Computed values

beta-Si3N4, complex formed by a boron-for-silicon substitution and an oxygen-for-nitrogen substitution, N site with 3 Si ligands, mean bond length 1.74 Å, net spin moment 1 μB when the charge is -1 and 0 μB when it is -2, metastable geometry at charge -1 / HSE (remark: one charge is never the lowest (negative U); the pair isn't bound at some charges; such barriers missed their lab check, and real ones can be far lower) / classical activation energy for electron capture at charge -1, from the CC diagram: 0.00 eV / Marcus barrier for electron capture in charge state -1: 0.00 eV / non-radiative hole-capture barrier by Marcus theory, starting from charge state -2: 0.81 eV
monoclinic ZrO2 [P21/c, No. 14], arsenic-for-oxygen substitution, O sublattice position coordinated by 4 Zr atoms, mean separation 2.21 Å, total spin magnetization 1 μB (charge state +4), 0 μB (charge state +3) / HSE (remark: it has rearranged away from the named sites; one charge is never the lowest (negative U); such barriers missed their lab check, and real ones can be far lower) / classical activation energy for electron capture at charge +4, from the CC diagram: 2.28 eV / Marcus barrier for electron capture in charge state +4: 2.22 eV
monoclinic HfO2 [P21/c, No. 14], complex formed by a tungsten-for-hafnium substitution and a hafnium vacancy, spin magnetic moments of 1 and 0 μB in charge states -1 and -2, respectively / DD-r2SCAN (remark: one charge is never the lowest (negative U); the host also self-traps holes; from an extrapolated curve; such barriers missed their lab check, and real ones can be far lower) / classical h⁺ capture barrier (CCD curve crossing, q_initial = -2): 0.05 eV
α-Al2O3, nitrogen-for-oxygen substitution, spin magnetic moments of 1 and 0 μB in charge states +4 and +3, respectively / HSE (remark: it has rearranged away from the named sites; the same atoms are lower as another defect; an unsure charge correction; such barriers missed their lab check, and real ones can be far lower) / classical h⁺ capture barrier (CCD curve crossing, q_initial = +3): 0.35 eV
anatase (TiO2), zinc-for-titanium substitution, spin magnetic moments of 1 and 0 μB in charge states +1 and 0, respectively / DD-r2SCAN (remark: the same atoms are lower as another defect; such barriers missed their lab check, and real ones can be far lower) / classical activation energy for electron capture at charge +1, from the CC diagram: 0.35 eV
4H-SiC, complex formed by an oxygen-for-carbon substitution and a scandium-for-silicon substitution, hexagonal C site plus cubic (k) Si site, M(q = +1) = 0 μ_B, M(q = 0) = 1 μ_B / HSE (remark: the carrier changes its orbital on the way; such barriers missed their lab check, and real ones can be far lower) / classical h⁺ capture barrier (CCD curve crossing, q_initial = 0): 1.26 eV
ZB GaAs, tantalum-for-gallium substitution, spin magnetic moments of 1 and 2 μB in charge states +1 and 0, respectively / r²SCAN (remark: from an extrapolated curve; such barriers missed their lab check, and real ones can be far lower) / classical h⁺ capture barrier (CCD curve crossing, q_initial = 0): 0.25 eV
InGaZnO4 [P2/m], Mg on Zn's site next to N on O's site, with its cations ordered, on the O site with 2 Ga + 2 Zn neighbours at a mean 2.03 Å, net spin 1 μB at charge +2 and 0 μB at charge +1, in a metastable form at charge +2 / DD-r2SCAN (remark: one charge is never the lowest (negative U); the pair isn't bound at some charges; such barriers missed their lab check, and real ones can be far lower) / classical activation energy for electron capture at charge +2, from the CC diagram: 0.11 eV / Marcus barrier for electron capture in charge state +2: 0.12 eV / non-radiative hole-capture barrier by Marcus theory, starting from charge state +1: 0.00 eV
HfZrO4 [Pc], Sc on Hf's site next to a vacancy of O, on the O site with 2 Hf + 1 Zr neighbours at a mean 2.11 Å, net spin 0 μB at charge +1 and 1 μB at charge 0 / r²SCAN (remark: the host also self-traps holes; such barriers missed their lab check, and real ones can be far lower) / classical h⁺ capture barrier (CCD curve crossing, q_initial = 0): 1.27 eV / non-radiative hole-capture barrier by Marcus theory, starting from charge state 0: 1.22 eV
β-Ga2O3 [C2/m], Re on Ga's site, on the Ga site with 6 O neighbours at a mean 2.00 Å, net spin 0 μB at charge +4 and 1 μB at charge +3, in a metastable form at charge +4 / HISS (remark: the carrier changes its orbital on the way; the host also self-traps holes; such barriers missed their lab check, and real ones can be far lower) / classical h⁺ capture barrier (CCD curve crossing, q_initial = +3): 0.05 eV / non-radiative hole-capture barrier by Marcus theory, starting from charge state +3: 0.05 eV
cassiterite (SnO2), magnesium-for-tin substitution, spin magnetic moments of 1 and 0 μB in charge states -1 and -2, respectively / HSE (remark: the carrier moves to other atoms on the way, and a lower barrier may exist; such barriers missed their lab check, and real ones can be far lower) / classical h⁺ capture barrier (CCD curve crossing, q_initial = -2): 0.15 eV / non-radiative hole-capture barrier by Marcus theory, starting from charge state -2: 0.01 eV
wurtzite GaN [P63mc], In on Ga's site next to Zn on Ga's site, net spin 1 μB at charge 0 and 0 μB at charge -1 / HISS (remark: the carrier changes its orbital on the way; such barriers missed their lab check, and real ones can be far lower) / classical activation energy for electron capture at charge 0, from the CC diagram: 1.53 eV / Marcus barrier for electron capture in charge state 0: 2.39 eV / non-radiative hole-capture barrier by Marcus theory, starting from charge state -1: 0.00 eV
bixbyite In2O3 [Ia-3, No. 206], complex formed by a tin-for-indium substitution and an oxygen vacancy, In sublattice position coordinated by 6 O atoms, mean separation 2.19 Å, total spin magnetization 0 μB (charge state +3), 1 μB (charge state +2) / DD-r2SCAN (remark: one charge is never the lowest (negative U); the pair isn't bound at some charges; from an extrapolated curve; such barriers missed their lab check, and real ones can be far lower) / classical activation energy for electron capture at charge +3, from the CC diagram: 0.03 eV / Marcus barrier for electron capture in charge state +3: 0.01 eV
wurtzite AlN [P63mc, No. 186], complex formed by a germanium-for-aluminum substitution and a nitrogen vacancy, spin magnetic moments of 0 and 1 μB in charge states -2 and -3, respectively / DD-r2SCAN (remark: such barriers missed their lab check, and real ones can be far lower) / classical activation energy for electron capture at charge -2, from the CC diagram: 0.04 eV / Marcus barrier for electron capture in charge state -2: 0.08 eV
hexagonal La2O3 [P-3m1], Cr on La's site, net spin 3 μB at charge 0 and 4 μB at charge -1 / HISS (remark: one vibration describes it poorly; from an extrapolated curve; such barriers missed their lab check, and real ones can be far lower) / classical activation energy for electron capture at charge 0, from the CC diagram: 0.09 eV
argutite (GeO2), iron-for-germanium substitution, total spin moment of 4 μB in the 0 charge state and 5 μB in the -1 charge state, with a metastable structure in the 0 charge state / HSE (remark: from an extrapolated curve; such barriers missed their lab check, and real ones can be far lower) / classical h⁺ capture barrier (CCD curve crossing, q_initial = -1): 0.00 eV
diamond cubic Si, complex formed by substitutional platinum and substitutional sulfur, spin magnetic moments of 1 and 2 μB in charge states +1 and 0, respectively / r²SCAN (remark: the spin is unsure; from an extrapolated curve; such barriers missed their lab check, and real ones can be far lower) / classical activation energy for electron capture at charge +1, from the CC diagram: 0.10 eV / Marcus barrier for electron capture in charge state +1: 0.11 eV
cubic Y2O3 [Ia-3], Hf on Y's site, on the Y site with 6 O neighbours at a mean 2.28 Å, net spin 1 μB at charge 0 and 0 μB at charge -1, in a metastable form at charge -1 / DD-r2SCAN (remark: a lower electronic state was found; such barriers missed their lab check, and real ones can be far lower) / classical activation energy for electron capture at charge 0, from the CC diagram: 0.07 eV / Marcus barrier for electron capture in charge state 0: 0.07 eV
zinc blende GaP, rhodium-for-gallium substitution, spin magnetic moments of 3 and 2 μB in charge states -1 and -2, respectively / HISS (remark: from an extrapolated curve; such barriers missed their lab check, and real ones can be far lower) / classical activation energy for electron capture at charge -1, from the CC diagram: 0.11 eV
wurtzite ZnO [P63mc], As on Zn's site, net spin 1 μB at charge +2 and 0 μB at charge +1 / r²SCAN (remark: one charge is never the lowest (negative U); one vibration describes it poorly; such barriers missed their lab check, and real ones can be far lower) / classical h⁺ capture barrier (CCD curve crossing, q_initial = +1): 0.23 eV
alpha-quartz SiO2, complex formed by a magnesium-for-silicon substitution and an oxygen vacancy, spin magnetic moments of 1 and 0 μB in charge states +1 and 0, respectively / HSE (remark: the carrier moves to other atoms on the way, and a lower barrier may exist; such barriers missed their lab check, and real ones can be far lower) / classical h⁺ capture barrier (CCD curve crossing, q_initial = 0): 0.11 eV / non-radiative hole-capture barrier by Marcus theory, starting from charge state 0: 0.01 eV
MgO [Fm-3m, No. 225], technetium-for-magnesium substitution, spin magnetic moments of 1 and 0 μB in charge states 0 and -1, respectively / HSE (remark: the carrier changes its orbital on the way; such barriers missed their lab check, and real ones can be far lower) / classical activation energy for electron capture at charge 0, from the CC diagram: 0.00 eV / Marcus barrier for electron capture in charge state 0: 0.00 eV